First-principles data

- Mn3FeAl4 in P4/mmm, -1.5% biaxial strain in the (110) plane: DFT (PBEsol) lowest optical phonon frequency at Γ (imaginary shown as negative) 127.7 cm^-1
- B₃N₂As in I4̄m2, at a pressure of 7.5 GPa: DFT (r2SCAN) lowest optical phonon frequency at Γ (imaginary shown as negative) 275.1 cm^-1, mean phonon thermal conductivity κ_ph at a temperature of 300 K 137.5 W/m-K, κ_L (⊥ c, 300 K) 163.9 W/m-K, average κ_L at 300 K (isotopically pure) 143.7 W/m-K
- indium aluminum phosphide (In₃Al₂P₅) in I4̄m2: DFT (PBEsol) lowest optical phonon frequency at Γ (imaginary shown as negative) 55.49 cm^-1
- AcAgOS in P4/nmm, lattice parameters set to AcAgOSe values: hybrid DFT (HSE06) lowest optical phonon frequency at Γ (imaginary shown as negative) 26.20 cm^-1
- cesium potassium bromide (CsK₂Br₃) in Immm: SevenNet-l3i5 (machine-learned potential) lowest optical phonon frequency at Γ (imaginary shown as negative) 30.79 cm^-1
- mercury zinc selenide (Hg₂Zn₃Se₅) in R3m: DFT (PBEsol) lowest optical phonon frequency at Γ (imaginary shown as negative) 18.71 cm^-1
- Cu2ZnSiSeSTe2 in Cm: DFT (PBEsol) lowest optical phonon frequency at Γ (imaginary shown as negative) 54.66 cm^-1
- C40 TaGe₂, at a pressure of 5 GPa: DFT (r2SCAN) lowest optical phonon frequency at Γ (imaginary shown as negative) 75.50 cm^-1
- BeZn₂CdSeTe₃ in Pm, at a pressure of 4 GPa: DFT (PBEsol) lowest optical phonon frequency at Γ (imaginary shown as negative) 27.35 cm^-1
- SeTe2 in P1, +1% biaxial strain in the (001) plane: HSE06+D3 lowest optical phonon frequency at Γ (imaginary shown as negative) 42.20 cm^-1
- Nb₄AuC₂S in P6̄m2: MACE-MPA-0 (machine-learned potential) lowest optical phonon frequency at Γ (imaginary shown as negative) 58.96 cm^-1
- intermetallic TaPt in Cmcm, (010)-plane biaxial strain: +3%, cell clamped out of plane: DFT (PBEsol) lowest optical phonon frequency at Γ (imaginary shown as negative) 69.74 cm^-1
- GaAl₃P₃Sb in Amm2: MACE-MPA-0 (machine-learned potential) lowest optical phonon frequency at Γ (imaginary shown as negative) 63.88 cm^-1
- SrAl2HfO6 in R3: MACE-MPA-0 (machine-learned potential) lowest optical phonon frequency at Γ (imaginary shown as negative) 136.1 cm^-1
- Sr₂CN₂F₂ in P3̄m1: PET-MAD-S 1.6 (machine-learned potential) lowest optical phonon frequency at Γ (imaginary shown as negative) 71.01 cm^-1
- sodium silver scandium chloride (NaAg₂ScCl₆) in R3̄, uniaxial [11̄00] strain of +1%: DFT (r2SCAN) lowest optical phonon frequency at Γ (imaginary shown as negative) 32.33 cm^-1, one-third of the trace of the high-frequency dielectric tensor 3.435, direction-averaged n(0) 1.853
- cubic BAs in F4̄3m, shear strain of +1.8% between the [110] and [001] directions: DFT (PBEsol) lowest optical phonon frequency at Γ (imaginary shown as negative) 683.3 cm^-1, mean phonon thermal conductivity κ_ph at a temperature of 300 K 1215 W/m-K, average κ_L at 300 K (isotopically pure) 1399 W/m-K; vs experiment: unstrained BAs (zincblende, F-43m): thermal conductivity 1300 W/(m K) (single crystal, 298 K, nearly defect-free)
- CsLiZnS2 in I-4m2: DFT (r2SCAN) lowest optical phonon frequency at Γ (imaginary shown as negative) 63.55 cm^-1, one-third of the trace of the high-frequency dielectric tensor 4.234, direction-averaged n(0) 2.058, linear birefringence (e-ray index minus o-ray index) -0.124
- In₇P₅As₂ in R3m: SevenNet-l3i5+D3(BJ) (machine-learned potential) lowest optical phonon frequency at Γ (imaginary shown as negative) 29.60 cm^-1
- YAgS2 in C2: DFT (r2SCAN) lowest optical phonon frequency at Γ (imaginary shown as negative) 42.74 cm^-1, mean phonon thermal conductivity κ_ph at a temperature of 300 K 1.177 W/m-K, average κ_L at 300 K (isotopically pure) 1.179 W/m-K
- KHCl₂ in R3̄m: DFT (LDA) lowest optical phonon frequency at Γ (imaginary shown as negative) 98.80 cm^-1, one-third of the trace of the high-frequency dielectric tensor 2.276, direction-averaged n(0) 1.509, linear birefringence (e-ray index minus o-ray index) 0.197
- yttrium gold arsenide (YAu₅As) in P4/mmm: MACE-MPA-0 (machine-learned potential) lowest optical phonon frequency at Γ (imaginary shown as negative) 21.17 cm^-1
- GaAlAsN in Pmc2₁: DFT (PBEsol) lowest optical phonon frequency at Γ (imaginary shown as negative) 68.07 cm^-1
- Mg₅STe₄ in R3m: hybrid DFT (HSE06) lowest optical phonon frequency at Γ (imaginary shown as negative) 28.63 cm^-1
- intermetallic CoGa₂ in P4/mmm: MACE-MPA-0 (machine-learned potential) lowest optical phonon frequency at Γ (imaginary shown as negative) 110.8 cm^-1
- Na₂MgSiTe₄ in I4̄2m, lattice parameters set to Na₂MgSiSe₄ values: LDA+SOC lowest optical phonon frequency at Γ (imaginary shown as negative) 66.82 cm^-1
- Na₄SiCN₄ in C2/m: DFT (PBEsol) lowest optical phonon frequency at Γ (imaginary shown as negative) 95.84 cm^-1
- vanadium tungsten phosphide (VWP₂) in Pmc2₁: DFT (PBEsol) lowest optical phonon frequency at Γ (imaginary shown as negative) 152.4 cm^-1, electron-phonon coupling constant λ 0.445, electronic mean free path at T = 300 K 3.474 nm
- yttrium gallium selenide (YGaSe₂) in R3̄m: DFT (r2SCAN) lowest optical phonon frequency at Γ (imaginary shown as negative) 62.21 cm^-1
- intermetallic CrFeCoSn in F4̄3m: DFT (r2SCAN) (remark: doubtful: the cells may be in different spin or electronic states, so their differences needn't come from the stated change) lowest optical phonon frequency at Γ (imaginary shown as negative) 188.1 cm^-1
- ytterbium cadmium antimonide (YbCd₂Sb₂) in P3̄m1: DFT (r2SCAN) lowest optical phonon frequency at Γ (imaginary shown as negative) 50.25 cm^-1
- intermetallic LiCuZn₂ in P6₃/mmc: DFT (PBEsol) lowest optical phonon frequency at Γ (imaginary shown as negative) 27.75 cm^-1